Computed values

At the HSE06-D3(BJ)//r2SCAN+rVV10 with a ωB97M-V cluster correction level, the reaction GaCl3(g) → GaCl2* + Cl* (dissociative adsorption) at the two atoms of the upper terrace's last dimer (bare Si and bare Si) on 2×1-reconstructed Si(001) with rebonded SB steps, otherwise H-terminated (4.73 nm² cell) (remark: not checked against measurements) shows a reactant adsorption energy (negative if bound) of -1.76 eV and a reaction energy relative to the separated reactants of -2.91 eV.